Tc at the Hf position in monoclinic hafnia (P21/c) (total spin moment of 2 μB in the +1 charge state and 3 μB in the 0 charge state) was studied in DD-r²SCAN (remark: the host also self-traps holes; such values missed their lab check), where its emission width at 0 K (hole capture at charge 0) equals 0.47 eV.